| crystal | space group | system | functional | remark | result |
|---|---|---|---|---|---|
| MoSSe | P-6m2 | +3% biaxial strain in the (0001) plane | GFN1-xTB (tight binding) | doubtful: it relaxed to a cell whose proportions differ from the given one's by over 8% | volume 20.0 Å³/atom |
| CSiO$_{4}$ | Cmmm, #65 | - | mBJ | - | mean electron effective mass 0.45 m_e |
| Hf$_{2}$Zr$_{2}$NbN$_{5}$ | R3m, #160 | (0001) in-plane biaxial strain of -3% | SevenNet-0 (machine-learned potential) | - | volume 11.6 Å³/atom |
| KCdI3 | Pm-3m | - | r²SCAN | - | volume 42.0 Å³/atom |